HISS predicts that an undercoordinated Si atom (two bonds to O, one to Si, one dangling) near the boundary between SiO₂ and the (110) surface of Si₀.₇₅Ge₀.₂₅ strained to a Si substrate (1.4 Å into the amorphous SiO2 from interface 1, total charge -1, reaction: Si-H + H in a bond of the channel → bare Si + H2) (remark: one path at one site in one model; the bonds that change differ from those named; the products have a lower arrangement; the same calculation in HSE06 missed its lab check) has a reverse barrier of 0.77 eV and a reaction energy of 1.64 eV.
rev-vdW-DF2//r²SCAN+rVV10 gives the etch step (*Si)SiF3 → *SiF + SiF2(g) (SiF2 leaving; once the site has reacted with 2 F2) on F-covered Si(110) with one adatom bound to each topmost Si (cell area 1.25 nm²) (remark: r2SCAN+rVV10 missed its lab check on barriers; may include the relief of strain in an etched pit) a reverse activation barrier with respect to the adsorbed final state of 0.69 eV.
DFT (r2SCAN) gives the Si dangling bond with one Ge, one O and one Si neighbour near the interface of HfO₂/SiO₂ on (001)-oriented Si₀.₇₅Ge₀.₂₅ strained to Si (0.6 Å into the Si0.75Ge0.25 from interface 1, the upper (001) face of Si0.75Ge0.25 against SiO2, total charge +1, reaction: Si-H + H on an anion → bare Si + H2) (remark: one path at one site in one model; the same calculation in HSE06 missed its lab check) a reverse barrier of 0.30 eV.
rev-vdW-DF2//r²SCAN+rVV10 predicts that the etch step *Zn + *SH + HBr(g) → *Zn-Br + H2S(g) (HBr turning SH into H2S) on zinc-blende ZnS(110), with one H2S for each top Zn, a third of them split into SH and H (1.22 nm² cell) (remark: not checked against measurements; a barrierless path may exist; the product is barely a minimum; the reference surface relaxed to a lower form; the saddle covers only part of the step) has a reverse barrier height referenced to the adsorbed products of 0.00 eV.
rev-vdW-DF2//r²SCAN+rVV10 gives the etch step *Hf + *OH + HI(g) → *Hf-I + H2O(g) (HI turning OH into H2O) on aminated monoclinic HfO2(001), with 3.8 bridging NH2 and 3.8 bridging OH per nm² (1.06 nm² cell) (remark: not checked against measurements; other bonds change too; the surface is metastable, as it has a lower form) a reverse barrier height referenced to the adsorbed products of 1.09 eV and a maximum energy climb along the path through desorption, from any state to a later one of 2.09 eV.
DFT (r2SCAN) predicts that a twofold-coordinated N with a dangling bond (bonded to two Si) near the Si₃N₄/Si(001) interface (0.1 Å into the Si from interface 2, total charge +1, reaction: N-H → bare N + H in a nearby bond) (remark: one path at one site in one model; the products have a lower arrangement; a carrier stays in the bands, so the reacting atoms have another charge; not checked against measurements) has a reverse barrier of 0.36 eV and a reaction energy of 2.10 eV.
HISS predicts that an O vacancy near the interface of SiO2 on Si(001) (0.0 Å into the Si from interface 1, total charge 0, reaction: Si-Si + H2 → Si-H + H-Si) (remark: one path at one site in one model; the products have a lower arrangement; not checked against measurements) has a reverse barrier of 1.91 eV.
HSE06-D3(BJ)//r²SCAN+rVV10 predicts that the reaction N-SiH2(NEt2)* + H → N-SiH2* + HNEt2 (ligand's removal by a hydrogen atom; following N-H* + SiH2(NEt2)2 → N-SiH2(NEt2)* + HNEt2; the grafted Si is bonded to one NH of the surface) on β-Si₃N₄(0001) terminated with 6.0 NH₂ and 6.0 NH groups per nm² (1.50 nm² supercell) (remark: not checked against measurements; its electronic state is in doubt; the saddle covers only part of the step) has an E_b,rev referenced to the adsorbed products of 0.17 eV.
rev-vdW-DF2//r²SCAN+rVV10 gives the etch step *AuF + *F → AuF2(g) (the Au is an adatom, and takes F from the terrace) on Au(111) with 7.7 F/nm² on the terrace (1.16 nm² supercell) (remark: not checked against measurements) a reverse barrier height referenced to the adsorbed products of 1.10 eV.
r²SCAN+rVV10 predicts that the reaction O-Hf(C5H5)(NMe2)2* + NH3 → O-Hf(C5H5)(NH2)(NMe2)* + HNMe2 (co-reactant's ligand exchange; following O-H* + HfCp(NMe2)3 → O-Hf(C5H5)(NMe2)2* + HNMe2; the grafted Hf is bonded to one O of the surface) on α-cristobalite SiO₂(101) with 4.9 single Si-OH groups per nm² (1.63 nm² supercell) (remark: this method missed its lab check on barriers; a higher saddle may lie on the way; a lower path may exist; other bonds change too) has an E_b,rev referenced to the adsorbed products of 0.79 eV.
ωB97M-V//r²SCAN+rVV10 predicts that the etch step *GaF + HF(g) → *GaF-F + H (on 1 N) (HF splitting its H-F bond) on GaN(0001), with three F for every four top Ga atoms (at a site where one N atom starts bonded to Ga at 1.95, Ga at 1.95, Ga at 1.95, Ga at 1.97 Å, 1.05 nm² cell) (remark: not checked against measurements; a higher saddle may lie on the way; a lower path may exist; the polar slab has an unscreened field; the saddle covers only a later part of the step; the saddle covers only part of the step) has a reverse barrier of 0.79 eV.
r²SCAN+rVV10 gives the etch step (*C)3Si(OH) + H2O(g) + H2O(g) → (*C)2Si(OH)2 + *CH + H2O(g) (H2O breaking the Si-C back bond, with a second H2O as the proton's relay) on 4H-SiC(0001) slab with one OH adsorbed on each top-layer Si atom (cell area 0.98 nm²) (remark: this method missed its lab check on barriers; a higher saddle may lie on the way; on the hexagonally stacked one of this polytype's two terraces; the saddle covers only a later part of the step; the saddle covers only part of the step) a reverse activation barrier with respect to the adsorbed final state of 2.23 eV.
DFT (r2SCAN) predicts that a Ge dangling bond back-bonded to three O atoms near the GeO₂/Ge(001) interface (3.7 Å into the amorphous GeO2 from interface 2, total charge 0, reaction: Ge• + NH3 → Ge-NH2 + H) (remark: one path at one site in one model; the bonds that change differ from those named; an end point may not be fully relaxed; the end is hardly a minimum; the products have a lower arrangement; not checked against measurements) has a reverse barrier of 0.00 eV.
HISS predicts that a Ga dangling bond (backed by two As and one O) near the interface of Al2O3 on cation-terminated In0.5Ga0.5As(001) (0.5 Å into the In0.5Ga0.5As from interface 2, the lower cation-terminated (001) face of In0.5Ga0.5As against Al2O3, total charge 0, reaction: among the atoms of Ga• + HF, a step that breaks In-As, In-F, Al-O and O-H and forms Ga-F, In-H and Al-F) (remark: one path at one site in one model; a more direct path may be much lower; the products have a lower arrangement; not checked against measurements) has a reverse barrier of 0.36 eV.
RPBE//r²SCAN+rVV10 gives the reaction MoF6 → MoF5* + F* (dissociative adsorption) on clean alpha-Al₂O₃ (0001) (1.37 nm² supercell) (remark: r2SCAN+rVV10 missed its lab check on barriers; a barrierless path may exist; a lower path may exist; other bonds change too; the path was followed in a higher electronic state; the saddle covers only part of the step; the saddle may be that of another motion) a reverse barrier of 3.16 eV.
HISS predicts that a Si dangling bond (backed by three C) near the interface of SiO2 on the polar faces of 4H-SiC (0.8 Å into the 4H-SiC from interface 1, the Si face, (0001), of 4H-SiC against SiO2, total charge -1, reaction: Si-H + H in a bond of the channel → bare Si + H2) (remark: one path at one site in one model; the bonds that change differ from those named; an end point may not be fully relaxed; more than one step, with one saddle converged; the path dips below its end; the same calculation in HSE06 missed its lab check) has a reverse barrier of 1.01 eV.